Computed values

Task: estimate the r²SCAN on HSE06 geometries result for Sb_{Si}–Zn_{Si} in diamond cubic silicon (charge 0, spin 1/2, about Cs symmetry, nucleus: Si with 1 Zn at 2.32 Å and 3 Si at 2.33 to 2.34 Å, 4.01 Å from the atom with the most spin) (remark: probably depends on the cell's size; rough, as it's sensitive to the k-mesh; the isotropic part lacks core polarization).
Answer: Si-29 contact hyperfine constant 6.89 MHz and anisotropic part b of the silicon-29 hyperfine interaction (where A∥ = a + 2b) -1.22 MHz